First-principles data

Ni$_2$Sn$_2$Sb (space group P$\bar{1}$), Bi-on-Sb substitution, 1/6 substitution | BEEF-vdW | density of states within about 0.4 eV of the Fermi level: 0.454 states/eV per atom
Ti$_4$O$_5$ (space group I4/m) | r²SCAN | density of states within about 0.4 eV of the Fermi level: 0.492 states/eV per atom
Ge$_7$C (space group R3m), biaxially strained by -1.6% in the (111) plane | DFT-LDA | density of states within about 0.4 eV of the Fermi level: 0.102 states/eV per atom
Si$_6$CSn$_4$Ge (space group P1), Sb-on-Sn substitution (site 2 of 4), 1/12 substitution | OFR2 | density of states within about 0.4 eV of the Fermi level: 0.169 states/eV per atom
SrCo2Al9 (space group P6/mmm), Ni substituting for Co, 1 in 4 | WC | density of states within about 0.4 eV of the Fermi level: 0.236 states/eV per atom
Cr$_4$TiSe$_8$ (space group P$\bar{3}$m1), Bi-on-Se substitution (4-fold site), 1/16 substitution | GGA-PBEsol | density of states within about 0.4 eV of the Fermi level: 0.488 states/eV per atom | spin polarisation near the Fermi level: 28.62 % | net spin moment of the cell: 21.21 μB | largest spin moment on one atom: 2.743 μB
Mo$_3$B$_2$ (space group P4/mbm), Ga-on-Mo substitution (6-fold site), 1/18 substitution | r²SCAN | density of states within about 0.4 eV of the Fermi level: 0.467 states/eV per atom
MgY$_2$AlN (space group P4/mmm), C-on-N substitution, 1/8 substitution | v2-sregTM | density of states within about 0.4 eV of the Fermi level: 0.292 states/eV per atom